Within PET-OMAD-S (machine-learned potential), orthorhombic Ca-Pd-In compound Ca2Pd2In (Immm) is found to have a V/N of 22.3 Å³/atom. Within PET-OMat-S (machine-learned potential), AgY4Ga3 (P4/mmm) is found to have a V/N of 23.3 Å³/atom. Within r2SCAN meta-GGA, rhombohedral barium gold arsenide (Ba2AuAs) (R-3m) is found to have a softest optical mode frequency at q = 0 (negative if unstable) of 53.13 cm-1, a directionally averaged lattice thermal conductivity κL at 300 K of 1.206 W m-1 K-1, a phonon thermal conductivity κph in the plane normal to c at 300 K of 1.306 W m-1 K-1, a c-axis lattice thermal conductivity at 300 K of 1.008 W m-1 K-1 and an average lattice thermal conductivity of the isotopically pure crystal at 300 K of 1.207 W m-1 K-1. rhombohedral calcium lanthanum niobium oxide (CaLaNb2O6) (R32) was studied in WC, where its average DOS within approximately ±0.2 eV of the Fermi level equals 0.483 states/eV per atom. trigonal scandium aluminum nitride (ScAl3N4) (P3m1) ((0001) biaxial strain, ε = -2%) was studied in DFT (PBEsol), where its V/N equals 11.1 Å³/atom. cubic Mo6SiAs (Pm-3) was studied in BLYP, where its average DOS within approximately ±0.2 eV of the Fermi level equals 0.555 states/eV per atom. triclinic calcium pyroantimonate (Ca2Sb2O7) (P-1) was studied in r2SCAN+rVV10, where its CBM effective mass equals 0.42 m0. paramontroseite vanadium dioxide ((001) biaxial strain, ε = -2%) was studied in HSE06 hybrid DFT, where its maximum local spin moment equals 0.881 μB, its total energy per atom referenced to zero strain equals 7.031 meV per atom and its average in-plane stress (tensile positive) equals -5.235 GPa. Within HSE06 hybrid DFT, monoclinic barium molybdenum oxide (Ba3MoO6) (C2/m) (+1.5% biaxial (001) strain at constant perpendicular cell length) is found to have a theoretical band gap of 3.36 eV. Within DFT (PBEsol), cubic Si3Ge (Fm-3m) is found to have a ΔEf of 0.41 eV atom⁻¹. Within r2SCAN meta-GGA, tetragonal Mn-W compound Mn2W (I4/mmm) is found to have a V/N of 14.1 Å³/atom. Within DFT (PBEsol), rhombohedral Ge5SSe3Te (R3m) (pressurized to 3 GPa) is found to have a softest optical mode frequency at q = 0 (negative if unstable) of 47.49 cm-1.